Within r²SCAN on HSE06 geometries, a P-for-Si substitution complexed with a Mg-for-Si substitution in alpha-quartz SiO2 (charge 0, spin 1/2, about C1 symmetry, nucleus: P with 4 O at 1.48 to 1.55 Å, part of the defect, 4.16 Å from the atom with the most spin) (remark: HSE06, which gave the structure, may spread the hole too far; the isotropic part lacks core polarization) is found to have an isotropic ³¹P hyperfine coupling a of -0.34 MHz and an axial ³¹P hyperfine coupling b (A∥ = a + 2b) of 0.35 MHz. A vacancy of P in zinc-blende InP (F-43m) (charge 0, spin 1/2, about D2d symmetry, nucleus: P with 4 In at 2.56 to 2.65 Å, 2.65 Å from the atom with the most spin, mean of 4 alike) was studied in PBEsol on HSE06 geometries (remark: this charge is never the stable one; a mean over unlike nuclei or directions; the isotropic part lacks core polarization; in a test radical the isotropic part was over 25% off the all-electron value), where its isotropic ³¹P hyperfine coupling a equals -2.32 MHz and its axial ³¹P hyperfine coupling b (A∥ = a + 2b) equals -0.99 MHz.